Simulation summary

We ran ωB97M-V//r2SCAN+rVV10 on atomic Cl adsorbed on hydroxylated rutile SnO2(110), with 4.7 terminal OH and 4.7 bridging OH per nm² (0.78 adsorbates per nm²) (remark: not checked against measurements; depends on the slab's thickness) and found that its adsorption energy (negative if bound) is -0.38 eV and its adsorption energy (against half a free Cl2 molecule) is 0.87 eV. We ran HSE06 + one-dimensional multiphonon theory on silver at the silicon position (Ag_Si) in β-Si3N4 (total magnetization (μB): 3 for q = 0, 2 for q = -1) (remark: from an extrapolated curve; other routes probably dominate; such values missed their lab check badly, and real capture can be far faster) and found that its direct multiphonon capture cross-section at 300 K (hole capture at charge -1) is 9.2e-15 cm², its direct multiphonon capture cross-section at 150 K (hole capture at charge -1) is 1.5e-14 cm², its direct multiphonon capture cross-section at 450 K (hole capture at charge -1) is 7.4e-15 cm², its direct multiphonon capture coefficient at 300 K (hole capture at charge -1) is 1.1e-07 cm³/s and its activation energy of the capture cross-section near 300 K (hole capture at charge -1) is -0.02 eV. We ran rev-vdW-DF2 on the band of the wag of SiH2 bonded to two Si (2 modes per cell) at the reacting site before the step H* + H* → H2(g) (with one atom from each of two neighbouring top atoms that aren't dimerised (SiH-H and SiH-H); each site atom also has an outer H) on H-covered Si(001)-2×1 (2.4 nm² cell) and found that its harmonic wavenumber (intensity-weighted mean) is 635 cm-1. We ran HSE on AuPb3 [I-42m] (r2SCAN structure) and found that its mean Fermi velocity is 6.97 ×10⁵ m/s. When monoclinic (P21/c) ZrO2 with Sr on 3.12% of the cation sites and compensating vacancies on 1.56% of the O sites (stress-free, one quasi-random Zr31SrO63 cell) is calculated with r2SCAN+rVV10, the mean Bader charge of Sr is 1.59 e, the mean Bader charge of Zr is 2.68 e and the mean Bader charge of O is -1.34 e. We ran PBE0-D3(BJ)/SMD//B3LYP-D4 on Ge-O bond breaking by HF(aq) in GeO2 modeled as a GeCl3-OGeH3 cluster (1 M etchant, 3 more waters treated explicitly, associative channel) (remark: this method missed its lab check) and found that its Gibbs energy of the reactant complex relative to the separated reactants (25 °C) is 32.7 kJ/mol, its Gibbs energy of the first transition state relative to the separated reactants (Ge-F forms and 2 H transfers, 25 °C) is 43.9 kJ/mol, its Gibbs energy of the first intermediate relative to the separated reactants (adduct, 25 °C) is 21.7 kJ/mol, its Gibbs energy of the second transition state relative to the separated reactants (Ge-O forms and H transfer, 25 °C) is 47.5 kJ/mol, its Gibbs energy of the second intermediate relative to the separated reactants (adduct, 25 °C) is 18.1 kJ/mol and its Gibbs energy of the third transition state relative to the separated reactants (Ge-O breaks and H transfer, 25 °C) is 46.9 kJ/mol. When SnNb2C MAX phase (single-crystalline, (10-11) top surface, I ∥ [-12-10], specularity parameter p = 0 at all surfaces) is calculated with r2SCAN + a Boltzmann size-effect model (remark: not checked against measurements; its bulk resistivity comes from a calculation that missed its lab check), the thin-film resistivity at 295 K (5 nm thick) is 24.6 μΩ cm, the thin-film resistivity at 295 K (10 nm thick) is 19.2 μΩ cm and the thin-film resistivity at 295 K (20 nm thick) is 16.5 μΩ cm. When hydroxylated cubic bixbyite Y2O3(111) (initial bridging OH density 3.1 nm⁻²) at an adsorbed HF coverage of 0.5 nm⁻² (1.94 nm² slab cell) is calculated with r2SCAN+rVV10 (remark: from a provisional projection), the mean ICOHP of the intact back bonds to Y before the modification (surface O bonded to 1 H of the added atoms) is -4.36 eV and the mean ICOHP of the intact back bonds to Y after the modification (surface O bonded to 1 H of the added atoms) is -2.48 eV.